DFT results

[GGA-PBEsol] Pt2PdSi (space group Fmmm, No. 69): ΔHf = -0.57 eV per atom
[LAK] LuPd4In (space group F-43m, No. 216) (remark: doubtful: it includes the strain energy of another functional's geometry): ΔHf = -0.53 eV per atom
[BEEF-vdW] Hf3ZrC2N2 (space group P4mm): ΔHf = -1.39 eV per atom
[PET-OMat-S (machine-learned potential)] TaNb3Pt (space group Cm, No. 8): ΔHf = -0.22 eV per atom
[r²SCAN] TiTa2Ru (space group Immm, No. 71): ΔHf = -0.37 eV per atom
[HSE06] Ga7N3Sb4 (space group R3): ΔHf = -0.02 eV per atom
[SevenNet-l3i5 (machine-learned potential)] NaLaSn2O6 (space group R3): ΔHf = -2.10 eV per atom
[PET-OMat-S (machine-learned potential)] YNiAs (space group P63/mmc): ΔHf = -1.06 eV per atom
[HSE06] InAl2B2N5 (space group Imm2, No. 44): ΔHf = -0.74 eV per atom
[SCAN+rVV10] RbH2I (space group Pmmn, No. 59): ΔHf = -0.91 eV per atom
[r2SCAN+D3(BJ)-ATM] BeZn2OTe2 (space group P6_3mc, No. 186): ΔHf = -0.74 eV per atom
[r²SCAN] ordered Cs0.5Li0.5CuBr2 (space group I222, No. 23): ΔHf = -1.21 eV per atom
[HSE06] LaGaAsF (space group P4/nmm, No. 129): ΔHf = -1.83 eV per atom
[r2SCAN+D3(BJ)] LaY3TeSe3At4 (space group Cm, No. 8): ΔHf = -1.86 eV per atom
[RPA@r2SCAN] CaPbTe2 (space group P4/mmm, No. 123): ΔHf = -1.16 eV per atom
[r²SCAN] CuScSe2 (space group P4/mmm, No. 123): ΔHf = -1.11 eV per atom
[GGA-PBEsol] BaLaCu2As2 (space group P-3m1, No. 164): ΔHf = -0.86 eV per atom
[N12] LiAgHgSiSe3Te (space group P1, No. 1): ΔHf = -0.38 eV per atom
[r²SCAN] ordered Ba0.5Ca2.5SiO (space group Imm2, No. 44): ΔHf = -1.54 eV per atom
[PET-OMAD-S (machine-learned potential)] Ca2Al3 (space group Fdd2, No. 43): ΔHf = -0.24 eV per atom
[rVV10] ordered Ba0.5Sr0.5Sn2As2 (space group P2/m, No. 10): ΔHf = -0.58 eV per atom
[rVV10] NbWSe2Te2 (space group P-6m2): ΔHf = -0.34 eV per atom
[SevenNet-0 (machine-learned potential)] Zn2Pb2SeS3 (space group Pm): ΔHf = -0.59 eV per atom
[r²SCAN] ordered ZrS0.5Se0.5Te (space group Imm2, No. 44): ΔHf = -1.18 eV per atom